First-principles data

| Formula | Space group | Method | Result |
|---|---|---|---|
| GaNiTa4 | I422 | r2SCAN | nearest-neighbour bond length d(Ni–Ga) 2.49 Å; nearest-neighbour bond length d(Ta–Ni) 2.66 Å |
| Cr4Ru | I4/m | r2SCAN | EFG tensor eigenvalue V_zz for Cr -0.74 ×10²¹ V/m²; quadrupole asymmetry parameter for chromium 0.85; magnitude of the Cr quadrupole coupling constant 2.67 MHz; max. NQR freq. (Cr) 1.49 MHz; EFG tensor eigenvalue V_zz for Ru 4.04 ×10²¹ V/m²; quadrupole asymmetry parameter for ruthenium 0.00 |
| Ca2BiSbO6 | R-3 | r2SCAN | electron density-of-states effective mass 1.3 m₀; effective conduction band density of states (300 K) 3.6e+19 cm⁻³; E_CB2 − E_CB1 1.07 eV; m_h 2.1 m₀; DOS effective mass m*_DOS (holes) 6.3 m₀; valence-band effective DOS at room temperature 4e+20 cm⁻³ |
| ordered Mg0.5Hg0.5O | C2/c | r2SCAN | effective mass of electrons 0.51 m₀ |
| BiIn3 | P4/mmm | r2SCAN+rVV10 | C_abs/V of a small sphere in water (400–700 nm) 7.8 μm²/μm³; C_abs/V of a small sphere in water (700–1350 nm) 1.4 μm²/μm³ |
| CuAgF4 | C2/c | r2SCAN | electron density-of-states effective mass 3.2 m₀; effective conduction band density of states (300 K) 1.4e+20 cm⁻³; E_CB2 − E_CB1 0.00 eV; m_h 6.6 m₀; DOS effective mass m*_DOS (holes) 16 m₀; valence-band effective DOS at room temperature 1.6e+21 cm⁻³ |
| Zn3MnSc2 | P63/mmc | r2SCAN | C_abs/V of a small sphere in water (400–700 nm) 23 μm²/μm³; C_abs/V of a small sphere in water (700–1350 nm) 5.5 μm²/μm³ |
| Ba2MgSnTe5 | Cmc21 | r2SCAN+rVV10 shifted to the HSE06 gap | refractive index n along [100] at λ = 589 nm 2.98; b-axis refractive index at 589 nm 2.75; index of refraction along c at a wavelength of 589 nm 3.16 |